compound	system	functional	remark	barrier height from the adsorbed reactant to the transition state [eV]	TS energy vs. gas-phase reactant [eV]
the reaction CH3NH2* → CH3NH* + H* on Mo(110)	-	rev-vdW-DF2	this method missed its lab check	0.74	-0.54
reaction Ru(EtCp)(dmpd)* → Ru(EtCp)* + dmpd* on Ru(0001) precovered with 5.0 O per nm²	1.59 nm² cell, dmpd: 2,4-dimethylpentadienyl	optB88-vdW//rev-vdW-DF2	the same calculation in rev-vdW-DF2 missed its lab check on clean surfaces' barriers; the barrier may be too high, as the path starts above the reactants' lowest state; the path may rise further; only an estimate, as no saddle converged	2.19	0.45